Computed values

At the DFT-r2SCAN level, a neutral Se vacancy (site 2 of 3) in Pb7S4Se3 [Cm] (42-atom cell, from the pure elements) shows an E_form of 2.54 eV. According to r2SCAN+D3(BJ)-ATM+SOC, the point defect Ga_{Al} in Sc9ZrAl2 intermetallic [P4/mmm, #123] (site fraction 1/4) has a DOS within ~0.4 eV of E_F of 1.238 states/eV per atom.